Calculated properties

SG4 gives substitutional I on the Te site in hexagonal AuRbTe in No. 194 (1 of 8 replaced) a substitution energy of 0.52 eV.
vdW-DF-C09 gives monoclinic ordered Al$_{0.5}$Ga$_{0.5}$P$_{0.5}$Sb$_{0.5}$ in No. 6 a formation energy of -0.24 eV/atom.
r²SCAN+D4 gives the monoclinic AlGa$_4$InSb$_6$(010) surface in No. 8 (6.5 Å slab) an electron affinity of 4.38 eV.
DFT (LDA) gives a two-dimensional crystal of monoclinic ZrBrCl in No. 11 (1 layer thick) an electron affinity of 4.21 eV.
DFT-PBEsol predicts that trigonal Pb$_2$MgS$_2$Se in No. 156 has a mean electron effective mass of 0.25 m_e.
hybrid DFT (HSE06) gives the rhombohedral ZnNi$_4$(10$\bar{1}$1) surface in No. 166 (8.6 Å slab) (remark: doubtful: the cells may be in different spin or electronic states, so their differences needn't come from the stated change) a work function of 4.17 eV.
HSE03 gives the (110) surface of Rh8Ni in I4/mmm (16.9 Å film) a calculated band gap of 0.00 eV.
DFT (r2SCAN) predicts that substitutional In on the Si site in thortveitite (Sc$_2$Si$_2$O$_7$) in No. 12 (1 of 8 replaced) has a net spin moment of the cell of 1 μB and a largest spin moment on one atom of 0.182 μB.
DFT (r2SCAN) predicts that the hexagonal InPdTi(10$\bar{1}$0) surface in No. 194 (8.0 Å slab) (remark: doubtful) has a density of states within about 0.2 eV of the Fermi level of 1.050 states/eV per atom.
DFT-PBEsol predicts that a neutral Na-site vacancy (4-fold site) in triclinic CaNa$_2$P$_2$O$_7$ in No. 2 (supercell of 48 atoms) has a mean outward shift of the defect site's first shell of neighbours of 0.153 Å and a largest shift of a host atom of 0.201 Å.
DFT-PBEsol predicts that substitutional Co on the Sc site in rocksalt ScS in No. 225 (1 of 16 replaced) (remark: doubtful: two programs disagree under PBEsol) has a substitution energy of 2.36 eV.
optB88-vdW gives the tetragonal NiPd$_2$(100) surface in No. 139 (6.8 Å slab) a work function of 4.65 eV.